Computed values

## Ge5Sn3 (P3m1)
PET-OMat-S (machine-learned potential) results
E_f: 0.04 eV per atom

## TaZrTi2Si8 (Amm2)
DFT (LDA) results
remark: doubtful: it includes the strain energy of another functional's geometry
E_f: -0.62 eV per atom

## indium mononitride (InN) (F-43m)
SevenNet-l3i5 (machine-learned potential) results
E_f: 0.06 eV per atom
expt.: InN (wurtzite, P63mc): formation enthalpy -4.6 kcal/mol (298 K)

## TiMo3Te8 (Imm2)
DFT-PBE results
remark: doubtful: it includes the strain energy of another functional's geometry
E_f: -0.31 eV per atom

## BaZrO2Se (P4/mmm)
DFT-PBEsol results
E_f: -2.55 eV per atom

## WMoN2 (P-3m1)
DFT-r2SCAN results
remark: doubtful: it includes the strain energy of another functional's geometry
E_f: -0.40 eV per atom

## WReS4 (P-6m2)
MS2 results
remark: doubtful: it includes the strain energy of another functional's geometry
E_f: -0.51 eV per atom

## zinc tin nitride (ZnSnN2) (P3m1)
PET-OMat-S (machine-learned potential) results
E_f: 0.08 eV per atom

## MgZnSSe (P3m1)
AM05 results
remark: doubtful: it includes the strain energy of another functional's geometry
E_f: -0.99 eV per atom

## Mo4SSeTe6 (P3m1)
rev-vdW-DF2 results
E_f: -0.34 eV per atom

## Ti4TaC2N3 (R3m)
DFT-PBEsol results
E_f: -1.45 eV per atom

## CaZrO2Se (P4/mmm)
DFT-PBE results
E_f: -2.50 eV per atom

## Hf2V (P-3m1)
DFT (LDA) results
remark: doubtful: it includes the strain energy of another functional's geometry
E_f: 0.23 eV per atom

## MoSeTe (P3m1), P3m1 order with 14% unlike pairs
DFT (LDA) results
E_f: -0.41 eV per atom

## WMoS2Te2 (P-6m2)
PBE+D3(BJ) results
E_f: -0.48 eV per atom

## Ni2NCl (P-4m2)
DFT-r2SCAN results
remark: doubtful: it includes the strain energy of another functional's geometry
E_f: 0.03 eV per atom

## PbZnTe2 (P-4m2)
r²SCAN+D3(BJ) results
remark: doubtful: it includes the strain energy of another functional's geometry
E_f: -0.30 eV per atom

## B20 cobalt monosilicide
WC results
remark: doubtful: it includes the strain energy of another functional's geometry
E_f: -0.69 eV per atom
expt.: formation enthalpy -24 kcal/mol (FeSi type)

## ScInAl2O6 (R32), 0% unlike-species pairs, R32 ordering
DFT-PBEsol results
E_f: -2.82 eV per atom

## PtNi3Al4 (Pm)
MACE-MPA-0 (machine-learned potential) results
E_f: -0.67 eV per atom

## Zr3NbC4 (Pm-3m)
DFT-r2SCAN results
E_f: -0.97 eV per atom

## Pb3SeTe2 (P3m1)
PET-OMAD-S (machine-learned potential) results
E_f: -0.20 eV per atom

## t-hafnium(IV) oxide
DFT-r2SCAN results
E_f: -3.75 eV per atom
expt.: HfO2 (monoclinic, P21/c): formation enthalpy -1144.7 kJ/mol (298 K)

## Ta2Mo2S5Se3 (Pm)
PBE+D3(BJ) results
E_f: -0.95 eV per atom